Compound; Symmetry; Functional; Result
Aurivillius-phase BBN; -; r²SCAN; "field gradient Vzz (Ba) 3.61 ×10²¹ V/m²; field gradient's asymmetry (Ba) 0.00; quadrupole coupling size (Ba) 20.6 MHz; highest NQR line (Ba) 10.3 MHz; field gradient Vzz (Bi) -18.5 ×10²¹ V/m²; field gradient's asymmetry (Bi) 0.00"
Sr5Mn2N6; C2/c; r²SCAN; "mean Bader basin volume (Sr) 18.5 Å³; mean Bader basin volume (Mn) 9.8 Å³; mean Bader basin volume (N) 18.2 Å³"